Calculated properties

compound & case & method & remark & E_TS − E(gas-phase reactant) [eV] \\
\hline
reaction Rh(EtCp)(cod)* → Rh(cyclo[CH2CH2CHCHCH2CHCHCH])(EtCp)* + H* on Rh(111) precovered with 7.6 O per nm² & 1.57 nm² cell, cod: 1,5-cyclooctadiene & optB88-vdW//rev-vdW-DF2 & the same calculation in rev-vdW-DF2 missed its lab check on clean surfaces' barriers; the layer has a lower arrangement that the search missed; the layer rearranges into a higher form than its reference, and a lower one may exist; the search may have missed a lower arrangement of the layer; any barrier to entering the layer is left out & -0.57 \\
the reaction CH3CH(CH3)OH* → CH3C(CH3)OH* + H* on Ru(0001) precovered with 0.6 cymene per nm² & 1.59 nm² cell, cymene: p-cymene & rev-vdW-DF2 & this method missed its lab check on clean surfaces' barriers; any barrier to entering the layer is left out & -0.01 \\